First-principles data

- ordered GaTe₀.₁₂₅Se₀.₈₇₅ [P3m1], neutral Ga vacancy defect (VGa) (site 2 of 8), 48-atom supercell, referenced to the pure elements: PBE+D3(BJ) defect formation energy 2.48 eV
- ordered Ge₀.₅SiSn₀.₅C [P3m1], P atom occupying a C lattice site (PC) (next to 4 Si), 1 out of 8: r²SCAN electronic density of states near the Fermi level (within about 0.4 eV) 0.108 states/eV per atom